First-principles data

Formula  Space group  Functional  Result
LiCaCd  Imm2  r²SCAN  energy above competing phases 20 meV/atom; states at Fermi level 0.64 per eV per atom
Pb2IBr2Cl  Pmn21  r²SCAN+rVV10  density-of-states mass of the electrons 1.52 mₑ; electron mass in the lightest direction 0.39 mₑ; electron mass in the heaviest direction 0.58 mₑ; electrons' distance to the next band at their edge 0.49 eV; density-of-states mass of the holes 1.95 mₑ; hole mass in the lightest direction 1.04 mₑ